Sc4SiTe2S (space group P2/m, monoclinic)
functional: r2SCAN meta-GGA
elastic constant (C46): 16.5 GPa